First-principles data

C1 Hf1 N1 Ta1 in P3m1, no. 156; PBEsol; resistivity ρ at 300 K 23.0 μΩ cm
Ta1 V1 W2 in P4/mmm, no. 123, keeping the TaNbW2 lattice; PBEsol; resistivity ρ at 300 K 9.5 μΩ cm